Computed values

According to r²SCAN+rVV10, zinc blende AlN with C on 4.17% of the anion sites and O on 4.17% of the anion sites (supercell of Al48C2N44O2, σ_ij = 0 for all components) (remark: not checked against measurements) has an a-axis lattice constant of 4.374 Å.
At the r²SCAN+rVV10 level, a short-circuited Mo(110)/ZrO2(001)/Mo(110) capacitor with a polar Pca2_1 film (8 cation planes thick, bcc Mo strained to fit the film, abrupt single-domain model, polarization counted from cubic fluorite, with 1/2 N added for each outermost cation at its top interface, polarized toward the top interface) (remark: not checked against measurements) shows a normal component of the zero-field polarization for the geometry of the film's central layers, measured from centrosymmetric cubic fluorite of 47.6 μC/cm², an electric displacement field at the center of the film of 46.1 μC/cm², a perpendicular strain ε_⊥ at the centre of the film, measured from bulk with the same in-plane lattice of 0.1 % and a bulk value of the average out-of-plane cation–anion polar shift of 0.29 Å.
According to r²SCAN+rVV10, the removal of one surface atom as WOCl4(g) on Cl/O/W(110) (10.6 Cl nm⁻² adsorbed after ½ ML O in threefold hollows with 2×1 order) (simulation cell with a 1.13 nm² cross-section parallel to the surface) (remark: not checked against measurements; a rebuilt layer, which a real surface needn't reach; an upper bound) has a lowest-energy removal cost among the sites examined, any ligands taken off the surface of 4.03 eV.
At the LC-ωPBE level, N_2O≡Si dangling bond near the Si(001)/Si2N2O interface (3.4 Å into the amorphous Si2N2O from interface 2, total charge 0, reaction: Si• + HF → Si-F + H) (remark: one path at one site in one model; the released atom ends up bonded, not free; an end point may not be fully relaxed; more than one step, with one saddle converged; the path dips below its start; the reactants have a lower arrangement; not checked against measurements) shows a forward barrier height of 1.41 eV.
At the PBEsol (partly with r²SCAN force constants) + T-matrix and Boltzmann transport level, a Ni_Ga center in α-gallium oxide [R-3c] (1 × 10^20 defects per cm^3, each with charge -1 and 2 unpaired electrons, no phonon scattering by free carriers) (remark: the same calculation in r2SCAN missed its lab check on dopants that give free carriers; the defect's scattering is probably a little low; leaves out scattering by the defect's spin or reorientation) shows a κ_L (⊥ c, 300 K) of 14.8 W/mK and a c-axis lattice thermal conductivity κ_L at 300 K of 15.3 W/mK.
According to DD-RSH-CAM, Ag on Ce's site in fluorite CeO2 (remark: a further charge may be stable) has a highest thermodynamically stable charge state of 2 e and a lowest charge state that is stable of -3 e.
According to LAK on r²SCAN geometries, a Zn atom (bonded to 4 O; 3.96 Å from the defect) at interstitial H (charge +1; as a hydroxyl; nearest metals Zn at 2.5 Å, Zn at 2.5 Å, In at 2.6 Å, Zn at 2.9 Å and Zn at 2.9 Å) in amorphous In-Zn oxide (In:Zn = 1:1) (remark: such values missed their lab check; a learned potential made the glass) has a C_Q (e²qQ/h) of ⁶⁷Zn of -26.3 MHz.
According to rev-vdW-DF2, SiH2I2* → SiHI2* + H* on Co/Si-terminated CoSi(100) with 1.3 iPr-amd per nm² (1.56 nm² cell, iPr-amd: N,N'-diisopropylacetamidinate) (remark: not checked against measurements; a bond is so stretched that an adsorbate may be little more than its pieces) has an energy of reaction with all species adsorbed separately of -0.60 eV.